DFT results

V₃C₂ [Cmcm], substitutional Ti impurity at the vanadium site (4-fold site), 1 out of 18; r2SCAN; substitution energy -0.1 eV
Ta₅WMo₄ [P4/mmm]; HISS; DOS near E_F (about ±0.2 eV) 0.636 states/eV per atom
Mg₃Ir₂CuIn₃ [P6̄2m], (101̄0) face, 19.8 Å thick; HSEsol; workfunction 4.2 eV
Rb₄IrO₄ [C2/m], (010) face, 9.7 Å thick; PBEsol (remark: doubtful: two programs disagree under PBEsol); magnetic moment 0.3 μ_B/atom
VMo₂C₂ [R3̄m]; PBEsol; heat of formation -0.3 eV/atom
Cr₄Al₅ [I4/mmm]; PBEsol; DOS near E_F (about ±0.4 eV) 0.981 states/eV per atom; spin polarization around the Fermi energy -5.96 %; max. Γ phonon freq. (computed cell) 392.8 cm^-1; largest local spin magnetic moment μ_spin 0.630 Bohr magnetons
In₄AlN₅ [I4̄m2], (100) face, 6.9 Å thick; HSE12 (remark: doubtful: the cells may differ in a second way, such as a distortion that only some of them made, so their differences needn't come from the stated change); conduction band minimum below the vacuum level 4.2 eV
Cu₃Ge [Pm3̄m], (111) face, 14.8 Å thick; r2SCAN+SOC; workfunction 4.8 eV [experiment: Cu3Ge (ε1, orthorhombic, Pmmn): work function 4.47 eV (film, epitaxial on c-plane sapphire, average, calibrated against HOPG, KPFM)]
rutile-type ZrO2 [P42/mnm]; HSE06 (remark: doubtful); electron effective mass 0.79 m_e
SrNiSiN [P4/nmm], As substituting for N, 1 in 8; LDA; DOS near E_F (about ±0.4 eV) 0.377 states/eV per atom
Cu₃SbSe₄ [Pmn2₁], substitutional Te impurity at the Se site (site 1 of 3), 1 out of 16; PBEsol; substitution energy 0.4 eV
MgGa₃ [Pm3̄m], (111) face, 7.2 Å thick; PBEsol (remark: doubtful: the k-mesh, or the interpolation on it, may be too coarse); DOS near E_F (about ±0.2 eV) 0.503 states/eV per atom
W2V2S5Te3 [P3m1]; rev-vdW-DF2; DOS near E_F (about ±0.4 eV) 0.391 states/eV per atom; spin polarization around the Fermi energy -19.93 %; largest local spin magnetic moment μ_spin 0.751 Bohr magnetons
SrNiH₆ [R3̄m], neutral H self-interstitial, periodic cell with 32 atoms; LDA; calculated widest DOS gap near the Fermi level E_F 1.387 eV; calculated highest occupied to lowest unoccupied eigenvalue gap 0.000 eV
BiNiF₆ [R3̄], substitutional Zn impurity at the Ni site, 1 out of 4; MS0 (remark: doubtful: it includes the strain energy of another functional's geometry); substitution energy -0.1 eV
Cd₅ZnS₅Te [P3m1], neutral Cd vacancy (site 5 of 5), 36-atom host supercell, chemical potentials taken from the elemental phases; LDA (remark: doubtful: it includes the strain energy of another functional's geometry); formation energy E_f 1.8 eV